First-principles data

Y3Sc4N7 in R-3m, R-3m order with 43% unlike pairs by optB88-vdW (remark: doubtful: it includes the strain energy of another functional's geometry) → energy relative to the R3m order -1.238 meV/atom
orthorhombic Na3LiBrCl3 in Imm2 by r²SCAN (remark: doubtful: it includes the strain energy of another functional's geometry) → energy relative to the R3m order 1.378 meV/atom
orthorhombic GaAlAs2 in Ima2 by DFT-LDA (remark: doubtful: it includes the strain energy of another functional's geometry) → energy relative to the R3m order 0.462 meV/atom
rhombohedral NbSiC2 in R3m, Pm ordering, 50% unlike pairs by GGA-PBEsol (remark: doubtful: it includes the strain energy of another functional's geometry) → energy relative to the R3m order -0.016 meV/atom
Cd2SeTe in F-43m by bond-order (force field) → energy relative to the R3m order -0.889 meV/atom
orthorhombic GaAl3As3Sb in Ima2 by GFN1-xTB (tight binding) → energy relative to the R3m order 0.149 meV/atom
Zn2SSe in F-43m by Stillinger-Weber (force field) → energy relative to the R3m order 0.202 meV/atom
orthorhombic Ga2PAs in Ima2 by PET-OMat-S (machine-learned potential) → energy relative to the R3m order -0.777 meV/atom
Cs4SnTeS3 in Cc by DFT-LDA (remark: doubtful: it includes the strain energy of another functional's geometry) → energy relative to the R3m order -9.809 meV/atom
tetragonal B2NP in P-4m2, Pm ordering, 67% unlike pairs by GGA-PBE → energy relative to the R3m order -25.66 meV/atom
tetragonal Al2NP in P-4m2, Pm ordering, 67% unlike pairs by MACE-MPA-0 (machine-learned potential) → energy relative to the R3m order -59.51 meV/atom
In2PAs in P-4m2 by MACE-MPA-0 (machine-learned potential) → energy relative to the R3m order -5.033 meV/atom